Computed values

FeIr6Ga intermetallic (P4/mmm) by DFT-r2SCAN → Fe magnetic moment 3.21 Bohr magnetons